Calculated properties

the reaction TiBr4* + Si* → TiBr3* + SiBr* on Si-terminated C49-TiSi2(021) (axes a < c < b)
functional: r2SCAN+rVV10//rev-vdW-DF2
remark: this method puts whole depositions too far uphill; the surface itself rearranges
surface reaction energy ΔE, each adsorbate in its own cell: -1.47 eV

the reaction CF3C(O)O* → CF3* + CO2* on Ir(211)
functional: r2SCAN+rVV10//rev-vdW-DF2
remark: not checked against measurements
surface reaction energy ΔE, each adsorbate in its own cell: -0.04 eV

the reaction Si3H8* → SiH3SiH2SiH2* + H* on Ni/Si-terminated NiSi(111)
functional: RPBE//rev-vdW-DF2
remark: not checked against measurements
surface reaction energy ΔE, each adsorbate in its own cell: -1.12 eV

the reaction Ti(NH2)Br2* → Ti(HBr)(NH)Br* on N/Ti-terminated TiN(100)
functional: RPBE//rev-vdW-DF2
remark: this method puts whole depositions too far uphill
surface reaction energy ΔE, each adsorbate in its own cell: 2.25 eV

bare Ru(0001) slab, reaction [C2H5O]* + Hf(NEtMe)4 → NEtMe* + [C2H5O]Hf(NEtMe)3 (Hf(NEtMe)4 = tetrakis(ethylmethylamido)hafnium) at a full inhibitor layer of ethanol (bound by EtOH → C2H5O* + ½ H2; 5.7 per nm²), surface cell area 1.57 nm²
functional: rev-vdW-DF2//r2SCAN+rVV10
remark: not checked against measurements; the separated products may be too high
ΔE<sub>rxn</sub> (separated reactants → separated products): 0.51 eV

Mo(110) with 3.6 F/nm² on the terrace, etch step *MoO + *F → MoOF(g) (the Mo is an adatom, and takes F from the terrace), 1.12 nm² supercell
functional: rev-vdW-DF2//r2SCAN+rVV10
remark: not checked against measurements; the open-shell product is less sure
reaction energy including product desorption: 5.14 eV
desorption energy of the gaseous reaction product: 5.42 eV
product desorption energy, starting from its lowest-energy adsorption mode found: 5.73 eV

amorphous WO<sub>3</sub>, OH coverage 4.1 nm⁻² (native WOx model), reaction C2H3O2* + H2O → AcOH + OH* at a full inhibitor layer of acetic acid (bound by AcOH + OH* → C2H3O2* + H2O; 3.4 per nm²), surface cell area 1.46 nm²
functional: optB88-vdW//r2SCAN+rVV10
remark: r2SCAN+rVV10 missed its lab check on layers' densities and losses; one patch of a glass that a learned potential made; other bonds change too
ΔE, separated reactants → adsorbed products: -0.94 eV
ΔE<sub>rxn</sub> (separated reactants → separated products): -0.35 eV
reaction energy for desorption of the gaseous product: 0.59 eV

(001)-(2×1) surface of Ge, clean away from the reaction site, reaction H* + H* → H2(g) (recombinative desorption) at the two atoms of one dimer (Ge-H and Si-H), 2.56 nm² supercell
functional: r2SCAN+rVV10
remark: not checked against measurements; other bonds change too; the surface rearranged as it relaxed
ΔE<sub>rxn</sub> (separated products): 1.58 eV
surface reaction energy excluding product desorption: 1.52 eV
energy cost of desorbing the gaseous product from the surface: 0.05 eV

the reaction HN(CH3)2* → CH3NHCH2* + H* on Ni(111)
functional: optB88-vdW//rev-vdW-DF2
remark: not checked against measurements
surface reaction energy ΔE, each adsorbate in its own cell: 0.14 eV

amorphous SiO<sub>2</sub> surface bearing 4.1 OH groups per nm², reaction [C2H3O2]* + Hf(NMe2)4 → NMe2* + [C2H3O2]Hf(NMe2)3 (Hf(NMe2)4 = tetrakis(dimethylamido)hafnium) at a full inhibitor layer of acetic acid (bound by AcOH + OH* → C2H3O2* + H2O; 3.4 per nm²), surface cell area 1.45 nm²
functional: optB88-vdW//r2SCAN+rVV10
remark: not checked against measurements; one patch of a glass that a learned potential made; the slab has a lower form
ΔE, separated reactants → adsorbed products: -2.03 eV
ΔE<sub>rxn</sub> (separated reactants → separated products): -0.71 eV

AlN(0001), with NH2 on three in four of the top Al atoms and NH3 on the rest, reaction N-H* + hexyne → N-(hexyne·H)* (hexyne = 3-hexyne), 1.00 nm² cell
functional: r2SCAN+rVV10
remark: not checked against measurements; the polar slab has an unscreened field
reaction energy to the adsorbed products relative to the separated reactants (annealed surface): -0.37 eV

dissociation of SiClI<sub>3</sub>* into SiClI<sub>2</sub>* and I* on Si-terminated hexagonal MoSi<sub>2</sub>(10-11)
functional: RPBE//rev-vdW-DF2
remark: not checked against measurements; the surface itself rearranges
surface reaction energy ΔE, each adsorbate in its own cell: -0.80 eV

the reaction cyclo[C(CH2)CHCHCHCH]* → cyclo[C(CH)CHCHCHCH]* + H* on Rh(211)
functional: optB88-vdW//rev-vdW-DF2
remark: not checked against measurements
surface reaction energy ΔE, each adsorbate in its own cell: 0.44 eV

AlClI<sub>3</sub>_ad → AlClI<sub>2</sub>_ad + I_ad on Al-terminated γ-TiAl (110)
functional: r2SCAN+rVV10//rev-vdW-DF2
remark: this method puts whole depositions too far uphill; a bond is so stretched that an adsorbate may be little more than its pieces; the slab's lower magnetic state isn't used
surface reaction energy ΔE, each adsorbate in its own cell: -0.80 eV

dissociation of adsorbed RuH(PF<sub>3</sub>)<sub>2</sub> into adsorbed Ru(PF<sub>3</sub>)<sub>2</sub> and adsorbed H on the Ru/Si-terminated (110) surface of CsCl-type RuSi
functional: RPBE//rev-vdW-DF2
remark: this method puts whole depositions too far uphill
surface reaction energy ΔE, each adsorbate in its own cell: 0.31 eV

clean Si(001)-2×1, reaction PH3(g) → PH2* + H* (dissociative adsorption; PH2 goes to the Si atom and H to the Ga atom) at the two atoms of one dimer (bare Si and bare Ga), 2.36 nm² cell
functional: HSE06-D3(BJ)//r2SCAN+rVV10
remark: not checked against measurements
E(product) − E(separated reactants): -1.48 eV

Si<sub>40</sub>C<sub>44</sub>H<sub>60</sub> model of a-SiC:H at 42 at% H, reaction Si-Si + H2O → Si-OH + H-Si of one molecule with one Si-Si bond, one representative bond, r = 2.4 Å, attacked atom Si (neighbors H ×1, C ×1, Si ×2), leaving atom Si (neighbors C ×3, Si ×1, angles to the bond 89°/111°/119°)
functional: r2SCAN+rVV10
remark: this method missed its lab check on reaction energies; the glass is a bond-switching model
net reaction energy E<sub>rxn</sub> (reference: molecule in vacuum and empty glass matrix, negative values favorable): 0.14 eV

unmodified β-Ga<sub>2</sub>O<sub>3</sub>(010) surface, ligand transfer O* + NbF5 → O-NbF4* + F*, which hands F to a top Ga atom (originally bonded to 3 O), 1.37 nm² supercell
functional: ωB97M-V//r2SCAN+rVV10
remark: not checked against measurements; the surface is metastable, as it has a lower form
energy of the product relative to the separated reactants: -4.45 eV

the reaction Al(N(CH3)2)2(Cp)* → Al(N(CH3)2)2* + (Cp)* on Al-terminated θ-CuAl2(001)
functional: optB88-vdW//rev-vdW-DF2
remark: this method puts whole depositions too far uphill
surface reaction energy ΔE, each adsorbate in its own cell: -0.13 eV

the reaction Al(N(CH3)2)(MeCp)* → Al(MeCp)* + N(CH3)2* on Al/Sc-terminated Al3Sc(111)
functional: RPBE//rev-vdW-DF2
remark: this method puts whole depositions too far uphill
surface reaction energy ΔE, each adsorbate in its own cell: -0.11 eV

elementary step cyclo[C(CH<sub>2</sub>CH<sub>3</sub>)(SiCl)CHCHCHCH]* → C5H4Et* + SiCl* on IrSi(011) (Si termination, cell axes b < a < c)
functional: RPBE//rev-vdW-DF2
remark: not checked against measurements
surface reaction energy ΔE, each adsorbate in its own cell: -0.34 eV

H-covered Ge(001)-2×1, reaction H* + H* → H2(g) (recombinative desorption) with one atom from each of two neighbouring top atoms that aren't dimerised (GeH-H and GeH-H), 2.56 nm² cell
functional: rev-vdW-DF2//r2SCAN+rVV10
remark: not checked against measurements
ΔE<sub>rxn</sub> (separated products): -0.12 eV
surface reaction energy excluding product desorption: -0.14 eV
energy cost of desorbing the gaseous product from the surface: 0.02 eV

amorphous Si<sub>3</sub>N<sub>4</sub> surface with 4.3 NH<sub>2</sub> nm⁻² and 4.3 NH nm⁻², reaction N-H* + Ru(EtCp)2 → N-Ru(EtCp)* + EtCpH (Ru(EtCp)2 = bis(ethylcyclopentadienyl)ruthenium) at a full inhibitor layer of methanesulfonic acid (bound by MeSO3H + NH2* → CH3SO3* + NH3; 3.4 per nm²), surface cell area 1.16 nm²
functional: ωB97M-V//r2SCAN+rVV10
remark: not checked against measurements; its edge-sharing tetrahedra may be unusually reactive; one patch of a glass that a learned potential made; the slab has a lower form
ΔE, separated reactants → adsorbed products: 2.70 eV
ΔE<sub>rxn</sub> (separated reactants → separated products): 3.13 eV

the reaction CH3NCHO* + O* → CH3NCO* + OH* on Cu(111)
functional: optB88-vdW//rev-vdW-DF2
remark: not checked against measurements
surface reaction energy ΔE, each adsorbate in its own cell: 0.36 eV

dissociation of adsorbed MoO(OH) into adsorbed Mo(OH) and O on Mo/N-terminated β-Mo<sub>2</sub>N(001)
functional: RPBE//rev-vdW-DF2
remark: this method puts whole depositions too far uphill
surface reaction energy ΔE, each adsorbate in its own cell: 1.33 eV

the reaction SiI2N(C(CH3)(NCH3))(CH3)* → SiIN(C(CH3)(NCH3))(CH3)* + I* on Si-terminated MnP-type RhSi(011) (axes b < a < c)
functional: RPBE//rev-vdW-DF2
remark: not checked against measurements
surface reaction energy ΔE, each adsorbate in its own cell: -0.75 eV

the reaction SiH3* → SiH2* + H* on Si-terminated Mo3Si(110)
functional: optB88-vdW//rev-vdW-DF2
remark: not checked against measurements
surface reaction energy ΔE, each adsorbate in its own cell: 0.10 eV

bare W(110) slab, reaction HfCp(NMe2)3 → C11H22HfN3* + H* (by C-H scission; HfCp(NMe2)3 = (cyclopentadienyl)tris(dimethylamido)hafnium) at a full inhibitor layer of ethanol (bound by EtOH → C2H5O* + ½ H2; 6.7 per nm²), less one molecule per cell,, surface cell area 1.48 nm²
functional: r2SCAN+rVV10
remark: not checked against measurements; a product has no bond to the surface, and might desorb; the inhibitors move aside, over an unknown barrier; the reference layer relaxed to a lower form
ΔE, separated reactants → adsorbed products: 0.33 eV

OH-covered m-HfO<sub>2</sub>(001) with 7.6 nm⁻² bridge-bonded OH, etch step HBr(g) → Br (on 1 Hf) + H (on 1 O) (HBr splitting its H-Br bond, starting over Hf and O), 1.06 nm² supercell
functional: HSE06-D3(BJ)//r2SCAN+rVV10
remark: not checked against measurements
energy of the product relative to the separated reactants: -1.76 eV

dissociation of adsorbed CH<sub>3</sub>NCNCH<sub>2</sub> into adsorbed CH<sub>3</sub>NCN and CH<sub>2</sub> on the Si-terminated CoSi<sub>2</sub>(111) surface
functional: r2SCAN+rVV10//rev-vdW-DF2
remark: not checked against measurements
surface reaction energy ΔE, each adsorbate in its own cell: -0.33 eV

surface reaction CH<sub>3</sub>N_ads → CH<sub>2</sub>N_ads + H_ads on single-crystal Co(0001)
functional: r2SCAN+rVV10//rev-vdW-DF2
remark: not checked against measurements
surface reaction energy ΔE, each adsorbate in its own cell: -0.07 eV

the reaction Ti(N(CH3)2)3(Cp)* → Ti(N(CH3)2)3* + (Cp)* on Si-terminated TiSi(210) (axes b < c < a)
functional: rev-vdW-DF2
remark: this method puts whole depositions too far uphill
surface reaction energy ΔE, each adsorbate in its own cell: -1.64 eV